DFT results

Q: What does MS1 give for Zn2FeMnZr4 (No. 123) (1 + 1 superlattice)?
A: The formation energy is -0.3 eV/atom.

Q: What does r2SCAN+rVV10 give for CrMnWReTa4 (No. 25) (3 + 3 superlattice)?
A: The density of states within about 0.4 eV of the Fermi level is 0.561 states/eV per atom.

Q: What does BEEF-vdW give for ScPtPdZn (I-4m2)?
A: The density of states within about 0.4 eV of the Fermi level is 0.462 states/eV per atom.

Task: estimate the DFT (LDA) result for VZrTe4 (No. 164) (2 + 2 superlattice) (remark: doubtful: it includes the strain energy of another functional's geometry).
Answer: formation energy -0.5 eV/atom

Q: What does DFT-PBEsol give for MnWO4 (No. 63) (remark: not the ground state)?
A: The electron effective mass is 1.10 m_e.

Q: What does DFT-PBEsol give for tetragonal LaVO4 (I41/amd)?
A: The electron effective mass is 1.19 m_e.

Task: estimate the MACE-MPA-0 (machine-learned potential) result for CoIrCr (No. 11).
Answer: bulk modulus 248 GPa

Q: What does DFT-HSE06 give for ordered HfFeIrAl0.5Ga0.5 (No. 115) (1 + 1 superlattice)?
A: The calculated band gap is 1.3 eV.

Q: What does DFT-PBEsol give for YLaN2 (No. 129) (4 + 4 superlattice)?
A: The volume is 16 Å³/atom.

Task: estimate the RPA@r2SCAN result for Nb2C (No. 164).
Answer: formation energy -0.6 eV/atom
Experimentally, Nb2C (cph metal sublattice) has a formation enthalpy of -195 kJ/mol (298 K).

Task: estimate the DFT-PBEsol result for Ni2N (Pnnm).
Answer: density of states within about 0.4 eV of the Fermi level 0.937 states/eV per atom

Task: estimate the DFT-PBEsol result for ordered Ba0.5Sr0.5Mg2CuIn (No. 99) (1 + 1 superlattice).
Answer: density of states within about 0.4 eV of the Fermi level 0.651 states/eV per atom

Task: estimate the DFT-PBEsol result for Al2BeTe4 (No. 82) (remark: doubtful).
Answer: electron effective mass 1.42 m_e

Task: estimate the DFT-r2SCAN result for TaHfCrC3 (No. 44).
Answer: magnetic moment 0.4 μB/atom

Task: estimate the DFT-PBEsol result for SrCsSb (No. 129).
Answer: shear modulus (Hill average) 7.45 GPa, Young's modulus (Hill average) 19.37 GPa, elastic constant C11 30.76 GPa, elastic constant C12 5.02 GPa, elastic constant C13 11.77 GPa and elastic constant C33 26.81 GPa

Q: What does BLYP give for NiPtCoSi3 (No. 160)?
A: The density of states within about 0.4 eV of the Fermi level is 0.478 states/eV per atom.